First-principles data

BaMg2Bi2 in P-3m1, trigonal | PET-OMat-S (machine-learned potential) (remark: without LO-TO splitting) | maximum zone-center phonon frequency (no LO-TO splitting): 219 1/cm